Calculated properties

When Fe on Ga's site next to interstitial Be in wurtzite GaN in P63mc (in its lowest form at each charge) is calculated with hybrid DFT (HSE06) (remark: not checked against measurements), the (+2/+1) charge transition level above the VBM at -1.5% hydrostatic volume change is 1.178 eV, the (+2/+1) charge transition level above the VBM at +1.5% hydrostatic volume change is 1.200 eV, the thermodynamic transition level ε(+2/+1) relative to the valence band maximum under -2% biaxial strain in the (001) plane is 1.048 eV, the thermodynamic transition level ε(+2/+1) relative to the valence band maximum under +2% biaxial strain in the (001) plane is 1.180 eV, the (+2/+1) charge transition level above the VBM at -1% strain under uniaxial stress along [100], most favorable defect orientation is 1.135 eV and the (+2/+1) charge transition level above the VBM at +1% strain under uniaxial stress along [100], most favorable defect orientation is 1.178 eV. We ran hybrid DFT (HSE06) on the Sc–Ga complex (Sc_{Mg}–Ga_{Mg}) in MgO (ground-state configuration in each charge state) (remark: the supercell may bias an open shell's anisotropy; not checked against measurements) and found that its (0/-1) charge transition level above the VBM at -1.5% hydrostatic volume change is 6.484 eV, its (0/-1) charge transition level above the VBM at +1.5% hydrostatic volume change is 6.352 eV, its ε(0/-1) − E_VBM at -2% (001) biaxial strain, lowest-energy orientation is 6.437 eV, its (0/-1) charge transition level above the VBM at -1% strain under uniaxial stress along [110], most favorable defect orientation is 6.408 eV and its (0/-1) charge transition level above the VBM at +1% strain under uniaxial stress along [110], most favorable defect orientation is 6.360 eV. When Hf on La's site next to Sr on La's site in hexagonal La2O3 in P-3m1 (in its lowest form at each charge) is calculated with hybrid DFT (HSE06) (remark: the supercell may bias an open shell's anisotropy; unreliable, as a carrier is only weakly bound; not checked against measurements), the (0/-1) charge transition level above the VBM at -1.5% hydrostatic volume change is 4.839 eV, the (0/-1) charge transition level above the VBM at +1.5% hydrostatic volume change is 4.768 eV, the thermodynamic transition level ε(0/-1) relative to the valence band maximum under -2% biaxial strain in the (001) plane is 4.876 eV, the thermodynamic transition level ε(0/-1) relative to the valence band maximum under +2% biaxial strain in the (001) plane is 4.619 eV, the (0/-1) charge transition level above the VBM at -1% strain under uniaxial stress along [100], most favorable defect orientation is 4.795 eV and the (0/-1) charge transition level above the VBM at +1% strain under uniaxial stress along [100], most favorable defect orientation is 4.788 eV. We ran hybrid DFT (HSE06) on the vacancy–Nb complex (V_{Sn}–Nb_{Sn}) in rutile SnO2 in P4_2/mnm (ground-state configuration in each charge state) (remark: the supercell may bias an open shell's anisotropy; not checked against measurements) and found that its (-2/-3) charge transition level above the VBM at -1.5% hydrostatic volume change is 2.119 eV, its (-2/-3) charge transition level above the VBM at +1.5% hydrostatic volume change is 2.075 eV, its thermodynamic transition level ε(-2/-3) relative to the valence band maximum under -2% biaxial strain in the (001) plane is 2.121 eV, its thermodynamic transition level ε(-2/-3) relative to the valence band maximum under +2% biaxial strain in the (001) plane is 2.086 eV, its (-2/-3) charge transition level above the VBM at -1% strain under uniaxial stress along [100], most favorable defect orientation is 2.109 eV and its (-2/-3) charge transition level above the VBM at +1% strain under uniaxial stress along [100], most favorable defect orientation is 2.105 eV. When Ga on Al's site next to a vacancy of O in alpha-Al2O3 in R-3c (in its lowest form at each charge) is calculated with hybrid DFT (HSE06) (remark: its two charges lie on unlike sites or axes; not checked against measurements), the (+2/0) charge transition level above the VBM at -1.5% hydrostatic volume change is 3.165 eV, the (+2/0) charge transition level above the VBM at +1.5% hydrostatic volume change is 3.288 eV, the thermodynamic transition level ε(+2/0) relative to the valence band maximum under -2% biaxial strain in the (001) plane is 3.023 eV, the thermodynamic transition level ε(+2/0) relative to the valence band maximum under +2% biaxial strain in the (001) plane is 3.221 eV, the (+2/0) charge transition level above the VBM at -1% strain under uniaxial stress along [100], most favorable defect orientation is 3.175 eV and the (+2/0) charge transition level above the VBM at +1% strain under uniaxial stress along [100], most favorable defect orientation is 3.209 eV. When the vacancy–Ta complex (V_{O}–Ta_{Hf}) in HfZrO4 in Pc (atomically ordered alloy, global-minimum geometry for each charge state q) is calculated with hybrid DFT (HSE06) (remark: the supercell may bias an open shell's anisotropy; not checked against measurements), the (+1/0) charge transition level above the VBM at -1.5% hydrostatic volume change is 4.568 eV, the (+1/0) charge transition level above the VBM at +1.5% hydrostatic volume change is 4.515 eV, the thermodynamic transition level ε(+1/0) relative to the valence band maximum under -2% biaxial strain in the (001) plane is 4.551 eV, the thermodynamic transition level ε(+1/0) relative to the valence band maximum under +2% biaxial strain in the (001) plane is 4.538 eV, the ε(+1/0) − E_VBM under [100] uniaxial stress at -1% strain is 4.512 eV and the ε(+1/0) − E_VBM under [100] uniaxial stress at +1% strain is 4.563 eV. When a Cr-on-Al substitution (Cr_{Al}) in AlAs (ground-state configuration in each charge state) is calculated with hybrid DFT (HSE06) (remark: not checked against measurements), the (0/-1) charge transition level above the VBM at -1.5% hydrostatic volume change is 1.012 eV, the (0/-1) charge transition level above the VBM at +1.5% hydrostatic volume change is 0.962 eV, the ε(0/-1) − E_VBM at -2% (001) biaxial strain, lowest-energy orientation is 0.996 eV, the ε(0/-1) − E_VBM at +2% (001) biaxial strain, lowest-energy orientation is 0.787 eV, the (0/-1) charge transition level above the VBM at -1% strain under uniaxial stress along [110], most favorable defect orientation is 0.932 eV and the (0/-1) charge transition level above the VBM at +1% strain under uniaxial stress along [110], most favorable defect orientation is 0.970 eV. When Ti on Y's site in cubic Y2O3 in Ia-3 (in its lowest form at each charge) is calculated with hybrid DFT (HSE06) (remark: the supercell may bias an open shell's anisotropy; not checked against measurements), the (+1/0) charge transition level above the VBM at -1.5% hydrostatic volume change is 3.742 eV, the (+1/0) charge transition level above the VBM at +1.5% hydrostatic volume change is 3.612 eV, the ε(+1/0) − E_VBM at -2% (001) biaxial strain, lowest-energy orientation is 3.722 eV, the ε(+1/0) − E_VBM at +2% (001) biaxial strain, lowest-energy orientation is 3.517 eV, the (+1/0) charge transition level above the VBM at -1% strain under uniaxial stress along [110], most favorable defect orientation is 3.697 eV and the (+1/0) charge transition level above the VBM at +1% strain under uniaxial stress along [110], most favorable defect orientation is 3.659 eV.